DFT results

PBEsol+DMFT gives B19 TiAu (Pmma) (uniaxial strain ε = -1.5% along [010]) a largest local d moment surviving at long times in the paramagnet of 0.571 Bohr magnetons, a max. instantaneous d moment of 1.740 Bohr magnetons and a mass enhancement m*/m of 1.608.
PBEsol+DMFT predicts that NbSi2O6 (P-31m) (+1.5% uniaxial deformation along [0001], cell otherwise fixed) has a largest local d moment surviving at long times in the paramagnet of 0.941 Bohr magnetons and a max. instantaneous d moment of 1.474 Bohr magnetons.